When LiNi₂Si in Fm3̄m, #225 (crystal structure from r2SCAN) is calculated with HSE06 + Boltzmann transport with a constant mean free path (remark: the same calculation in r2SCAN missed its lab check), the apparent carrier density from the size of the mean Hall coefficient at 295 K is 53.5 ×10²² cm⁻³ and the Hall mobility at 295 K per nm of mean free path is 0.184 cm²/(V s).
We ran detailed balance with unit sticking on rev-vdW-DF2 on adsorbed CH₃ on Al-terminated Al₃Ti(110) (remark: this method missed its lab check on binding energies) and found that its log10 of the desorption rate constant in s⁻¹ (200 °C) is -4.3, its log10 of the desorption rate constant in s⁻¹ (300 °C) is -0.9 and its log10 of the desorption rate constant in s⁻¹ (400 °C) is 1.4.
When the reaction MoCl5 → MoCl4* + Cl* at a full inhibitor layer of (dimethylamino)trimethylsilane (bound by SiMe3(NMe2) + H* → SiC3H9* + C2H7N; 2.5 per nm²), less one molecule per cell, on a-HfO₂ (6.7 OH/nm²) (1.19 nm² supercell) is calculated with HSE06-D3(BJ)//r²SCAN+rVV10 (remark: not checked against measurements; its electronic state is in doubt; one patch of a glass that a learned potential made), the transition-state energy (relative to the separated reactants) is -0.56 eV, the activation barrier (from the adsorbed state) is 2.05 eV and the shift of the transition-state energy by the inhibitor (inhibited less uninhibited surface, each at its best site) is 2.33 eV.
We ran DFT-HSE06 on a substitutional Au impurity at the Mg site (Au_Mg) in MgO (+1 charge state with 2 unpaired e⁻) and found that its distance from Au to O (the 6 nearest O) is 2.16 Å and its stretching force constant between Au and O (the 6 nearest O) is 7.6 eV/Å².
We ran r²SCAN+rVV10//rev-vdW-DF2 on surface-bound Al(N(CH₃)₂)2I on Al₃Ta(110) with aluminum termination (remark: the same calculation in rev-vdW-DF2 missed its lab check on binding energies) and found that its harmonic free energy of adsorption at 10 Pa (200 °C) is -1.78 eV, its harmonic free energy of adsorption at 10 Pa (300 °C) is -1.45 eV and its harmonic free energy of adsorption at 10 Pa (400 °C) is -1.13 eV.
When H atom transfer from adsorbed CH₃CH₂CH₂C to the Si-terminated CoSi₂(111) surface, leaving CH₃CH₂CHC* is calculated with rev-vdW-DF2 (remark: not checked against measurements), the reaction energy (each species adsorbed separately) is -0.10 eV.
When the reaction [Ni(H₂O)₆]²⁺ + C₂H₃N₃ ⇌ [Ni(C₂H₃N₃)(H₂O)₅]²⁺ + H₂O in aqueous solution (ligand, in any protonation state: 1,2,3-triazole) is calculated with r²SCAN-D4/SMD//B3LYP-D4 with 12 explicit outer waters (remark: the same calculation in ωB97M-V/SMD missed its lab check; the method's mean absolute error on like measurements is 1.9 log units), the log10 of the binding constant at 25 °C is 2.1.
When the gas-phase reaction HfF4(AsH3) → HfF4 + AsH3 is calculated with PBE0-D3(BJ), the Hf-As distance to the leaving ligand in the reactant is 3.067 Å, the total Wiberg-Mayer bond order to the leaving ligand is 0.27, the relaxed force constant of the bond that breaks is 29 N/m, the Bader charge on the leaving ligand in the reactant is 0.09 e and the electronic dissociation energy to unrelaxed fragments is 53 kJ/mol.
When gaseous CoO (name: cobalt monoxide) is calculated with binary-encounter-Bethe (BEB) theory on Hartree-Fock orbitals with an ωB97M-V threshold (remark: not checked against measurements; Hartree-Fock's electronic state may differ from DFT's), the total electron-impact ionization cross section at 70 eV is 4.47 Å², the total electron-impact ionization cross section at 100 eV is 4.52 Å², the total electron-impact ionization cross section at 200 eV is 3.97 Å², the total electron-impact ionization cross section at 500 eV is 2.64 Å² and the total electron-impact ionization cross section at 1000 eV is 1.70 Å².
When C54 TiSi2(001) with one adsorbed Ti atom per cell (157 Å² surface cell, with a the shortest axis and c the longest) is calculated with DFT-r2SCAN (remark: the bare face reconstructs in this cell), the mean Si-Ti bond length between added atoms and the substrate is 2.59 Å and the mean Ti-Ti bond length between added atoms and the substrate is 2.91 Å.
We ran r²SCAN+rVV10 on the reaction [C2H5O]* + Mo(NtBu)2(NMe2)2 → NMe2* + [C2H5O]Mo(NtBu)2(NMe2) (Mo(NtBu)2(NMe2)2 = bis(tert-butylimido)bis(dimethylamido)molybdenum) at a full inhibitor layer of ethanol (bound by EtOH + OH* → C2H5O* + H2O; 5.4 per nm²) on a-Al₂O₃ (7.2 OH/nm²) (1.11 nm² supercell) (remark: not checked against measurements; from a constrained structure, not a true saddle; one patch of a glass that a learned potential made; the constraint may raise the top; the products lie above the transition state; the slab has a lower form) and found that its transition-state energy (relative to the separated reactants) is 0.99 eV.
We ran r²SCAN + T-matrix and Boltzmann transport on a substitutional P impurity at the Ga site (P_Ga) in α-Ga₂O₃ in R3̄c, #167 (charge state 0, defect concentration 1×10²⁰ cm⁻³, orientational average) (remark: this method missed its lab check) and found that its lattice thermal conductivity at 300 K (free paths limited by boundaries to 20 nm) is 5.37 W/(m K), its lattice thermal conductivity at 300 K (free paths limited by boundaries to 100 nm) is 8.08 W/(m K) and its lattice thermal conductivity at 300 K (free paths limited by boundaries to 1000 nm) is 11.8 W/(m K).
When O substituting for Al in an off-center position in AlRh in Pm3̄m, #221 is calculated with LAK + defect scattering theory (remark: not checked against measurements; may not be converged with the cell's size), the residual resistivity in the dilute limit is 40.8 μΩ cm per at.%.
We ran LDA on r²SCAN+rVV10 geometries on a shorted GaN thin-film capacitor (wurtzite structure, (0001) orientation) with MoN(0001) electrodes terminated by nitrogen (8 cation planes in the film, lattice mismatch taken up by straining the NiAs-type MoN, sharp-interface monodomain model) (remark: the same calculation in HSE06 missed its lab check; an electrode reconstructed; carriers spilled into the film in r2SCAN+rVV10, so barriers and fields reflect a pinned band edge, not the interface; in GaN, electron barriers came out too high and hole barriers too low) and found that its electron barrier (interface that the polarization points away from) is -0.79 eV, its electron barrier (interface that the polarization points toward) is 1.38 eV, its hole barrier (interface that the polarization points away from) is 2.70 eV and its hole barrier (interface that the polarization points toward) is 0.53 eV.
When (Al, Li) co-doped anatase TiO₂ (1 Al_Ti + 1 Li_i in 16 f.u.) (minimum-energy configuration among those examined, symmetry C2, at zero applied stress, ideal anatase axes ordered a ≤ b) is calculated with DFT (LDA) (remark: the same calculation in r2SCAN+rVV10 missed its lab check), the soft-mode frequency along a is 248 cm-1, the soft-mode frequency along b is 248 cm-1, the soft-mode frequency along c is 92 cm-1, the soft-mode share of the ionic permittivity along a is 0.20, the soft-mode share of the ionic permittivity along b is 0.20 and the soft-mode share of the ionic permittivity along c is 0.11.
We ran rev-vdW-DF2 on an ordered monolayer of the phosphonic acid C12H27O3P (R-PO(OH)2 → RPO3* + H2, R = dodecyl) on bare Cu(111) (5.21 molecules per nm², 2 per cell) (remark: this kind of calculation missed its lab check; includes a rearrangement of the surface; without spin, though the layer may be magnetic) and found that its monolayer thickness (from the uncoated surface's top atom to the molecules', not counting H) is 16.9 Å.
We ran PBE0-D3(BJ)/SMD//B3LYP-D4 on the reaction HCl + Si(OH)(NH₂)₂(NHSiH₃) → SiH₃(NH₂) + SiCl(OH)(NH₂)₂ in aqueous solution (un-ionized molecules at 1 M in pure water, without explicit solvation) (remark: checked against only a few measurements) and found that its Gibbs energy of reaction at 25 °C is -43.1 kJ/mol.
We ran DFT-r2SCAN on a Ga atom (bonded to 4 O at 1.82 to 1.88 Å) in amorphous mixed oxide of indium, gallium and zinc in the atomic proportions 4:2:3 (defect-free, melt-quenched sample 3) (remark: such values missed their lab check; a learned potential made the glass) and found that its quadrupole coupling C_Q of ⁷¹Ga is 14.3 MHz and its field-gradient asymmetry η is 0.20.
When the complex formed by a substitutional S impurity at the N site and a substitutional Fe impurity at the Ga site (S_N–Fe_Ga) in GaN (charge +1, C3v symmetry, local vibrational mode: the highest of 2, mainly a stretch of Fe-S, in a phonon gap) is calculated with HSE06 at r²SCAN's lattice (remark: its lab check passed, but had no case like this), the harmonic wavenumber is 398 cm-1.
When the reaction [C6H4N3]* + HfCl4 → Cl* + [C6H4N3]HfCl3 at a full inhibitor layer of benzotriazole (bound by benzotriazole + OH* → C6H4N3* + H2O; 2.1 per nm²) on a-SiO₂ (4.1 OH/nm²) (supercell area 1.45 nm², p_gas = 10 Pa) is calculated with transition-state theory on HSE06-D3(BJ)//r²SCAN+rVV10 (remark: not checked against measurements; an unconfirmed saddle; one patch of a glass that a learned potential made; the slab has a lower form; with estimated vibrations), the log10 of the net rate per site in s⁻¹, ignoring competing reactions (150 °C) is -5.7, the log10 of the net rate per site in s⁻¹, ignoring competing reactions (250 °C) is -3.8 and the log10 of the net rate per site in s⁻¹, ignoring competing reactions (350 °C) is -3.2.
When GaAs (F-43m) with S on 6.25% of the As sites (1.4×10²¹ cm⁻³) (periodic array of neutral dopants, at the undoped r2SCAN lattice, no spin-orbit coupling) is calculated with LAK on r²SCAN geometries (remark: not checked against measurements), the number of free electrons per dopant is 1.
We ran transition-state theory on r²SCAN+rVV10 on the etch step (*Si)2(*SiCl)Si• + CH3Cl(g) → (*Si)2(*SiCl)SiCl + CH3(g) (the dangling bond taking Cl from CH3Cl) on silicon (100)-(2×1) with a single chlorine on each dimer atom (1.18 nm² surface cell) (remark: this method missed its lab check on barriers; semilocal DFT tends to lower or remove radicals' barriers) and found that its log10 of the rate of crossing the barrier in s⁻¹ (from the gas at 1 Torr, per free site, 25 °C) is 3.5, its log10 of the rate of crossing the barrier in s⁻¹ (from the gas at 1 Torr, per free site, 250 °C) is 3.2, its log10 of the rate of crossing the barrier in s⁻¹ (from the gas at 1 Torr, per free site, 600 °C) is 3.3, its log10 of the rate constant of crossing the barrier in s⁻¹ (from the adsorbed state, 25 °C) is 9.4, its log10 of the rate constant of crossing the barrier in s⁻¹ (from the adsorbed state, 250 °C) is 10.7 and its log10 of the rate constant of crossing the barrier in s⁻¹ (from the adsorbed state, 600 °C) is 11.4.
We ran TASK on an O vacancy with added N near the interface of amorphous HfO2 on amorphous In3GaZn2O8 (0.1 Å into the amorphous HfO2 from interface 1) (remark: one site in one model; shallow levels aren't counted; includes a wider rearrangement of the stack) and found that its stable charge with the Fermi level at the VBM of amorphous In3GaZn2O8 is 4 e and its stable charge with the Fermi level at the CBM of amorphous In3GaZn2O8 is -1 e.
When gaseous ScH (name: scandium monohydride) is calculated with B2GP-PLYP-D3(BJ)//ωB97X-D3(BJ) (remark: not checked against measurements), the anion vertical detachment energy is 0.78 eV.
We ran r²SCAN ΔSCF on r²SCAN+rVV10 geometries on an S atom (bonded to H and C, and to Al of the surface) of intact adsorbed EtSH on bare Al(111) (coverage 0.91 per nm²) (remark: not checked against measurements) and found that its core-level S 2p3/2 binding-energy shift (relative to S bonded to H and C in gaseous EtSH, after adding the adsorbate-free surface's work function) is -1.19 eV, its initial-state part of the S 2p3/2 shift (relative to S bonded to H and C in gaseous EtSH, after adding the adsorbate-free surface's work function) is 1.80 eV and its final-state (screening) part of the S 2p3/2 shift (relative to S bonded to H and C in gaseous EtSH, after adding the adsorbate-free surface's work function) is -2.99 eV.
We ran HSE06-D3(BJ)//r²SCAN+rVV10 on the reaction SiH2Cl2(g) → SiH2Cl* + Cl* (dissociative adsorption) at two bonded surface atoms (bare Ge and bare Ge) on otherwise hydrogen-terminated Ge(110) surface (1.36 nm² surface cell) (remark: r2SCAN+rVV10 missed its lab check on barriers) and found that its activation barrier (from the adsorbed state) is 0.43 eV, its transition-state energy (relative to the separated reactants) is -0.07 eV, its reverse barrier is 1.72 eV and its overall barrier (largest rise from any state to a later one) is 0.43 eV.
When the reaction Al(Me-amd)Cl* → Al(Me-amd)* + Cl* on Al-terminated RuAl(100) (Me-amd: N,N'-dimethylacetamidinate) is calculated with rev-vdW-DF2 (remark: this method puts whole depositions too far uphill), the reaction energy (each species adsorbed separately) is 0.21 eV.
When a substitutional S impurity at the N site (S_N) in beta-N₄Si₃ in P6₃/m, #176 (charge -2, spin 1/2, on the N site with 3 Si at a mean 1.74 Å, about C1 symmetry, nucleus: Si with 4 N at 1.70 to 1.75 Å, 5.49 Å from the atom with the most spin) is calculated with PBEsol on HSE06 geometries (remark: this charge is never the stable one; the isotropic part lacks core polarization), the isotropic ²⁹Si hyperfine coupling a is -22.2 MHz and the axial ²⁹Si hyperfine coupling b (A∥ = a + 2b) is -1.07 MHz.
When the gas-phase dissociative ionization e⁻ + ZnEtBr → ZnBr + C2H5⁺ + 2 e⁻ is calculated with PBE0-D3(BJ)//ωB97X-D3(BJ) (remark: not checked against measurements), the thermochemical threshold energy at 0 K is 10.92 eV.
We ran PBE0-D3(BJ)/SMD//B3LYP-D4 on the aqueous cleavage of the Hf-O bond of Hf(OH)3-OZr(OH)3 (a cluster model of doped or mixed HfO2) by HF with H3O⁺ (3 further explicit waters, etchant at 1 mol/L, its parts already together, a second alternative to the lowest path found, a path on which the metal first binds the new group) (remark: this method missed its lab check; the metal has fewer neighbors than in many solids, so may react far more easily than its film; the metal may hold too few waters; ωB97M-V's barriers on metals are below measured ones; forms with a further bridge, which can be much lower, were left out) and found that its Gibbs energy barrier at 25 °C (largest rise from the reactants or any minimum reached first) is 68.9 kJ/mol.
We ran HSE06 on r²SCAN geometries on the four-layer hexagonal inclusion on (111) in GaP in F4̄3m, #216 (interface pair recurring every 50 Å) (remark: not checked against measurements; a shift away from the gap comes only from the repetition) and found that its computed band gap narrowing is 0.043 eV, its valence band edge relative to the perfect crystal's is 0.051 eV and its conduction band edge relative to the perfect crystal's is 0.008 eV.
We ran LAK ΔSCF on r²SCAN geometries on a Ga atom (neighbours O at 1.91, 1.91, 1.92 and 1.93 Å; H at 1.68 Å; nearest metal Ga at 3.21 Å; 1.68 Å from the defect) at interstitial H (charge -1; as H on metal; nearest metals Ga at 1.7 Å, In at 1.7 Å, Ga at 2.6 Å, In at 2.9 Å and In at 3.4 Å) in amorphous In-Ga mixed oxide with a molar In-to-Ga ratio of 3:1 (remark: not checked against measurements; a learned potential made the glass; usually not the lowest form at this charge; includes a lasting rearrangement of the glass; without the cell's charged background, about 0.2 eV higher per unit of positive charge) and found that its core-level Ga 2p binding-energy shift (relative to its element's mean in the defect-free film) is -0.28 eV.